Simulation summary

W3Ni2 (space group I4/mmm)
functional: PBE
volume: 14 Å³/atom

InGa5P3As3 (space group Pm)
functional: GFN1-xTB (tight binding)
volume: 23 Å³/atom